Simulation summary

With r²SCAN+rVV10, we obtain for a freestanding Hf0.5Zr0.5O2 membrane with (111) faces and 5 cation layers, derived from the centrosymmetric Pbcn polymorph (2 O replaced (2 F for each) per 48 Å² surface cell per side, layer-by-layer Hf/Zr ordering, indices of the 4.9 × 5.7 × 5.2 Å bulk cell) (remark: not checked against measurements) a mean bond length of F bound to 1 cation (at the face with the lower vacuum level) of 1.90 Å, a mean Bader charge of F bound to 1 cation (at the face with the lower vacuum level) of -0.68 e, a mean bond length of F bound to 2 cations (at the face with the lower vacuum level) of 2.11 Å, a mean Bader charge of F bound to 2 cations (at the face with the lower vacuum level) of -0.75 e, a mean bond length of O bound to 2 cations (at the face with the lower vacuum level) of 1.96 Å and a mean Bader charge of O bound to 2 cations (at the face with the lower vacuum level) of -1.24 e.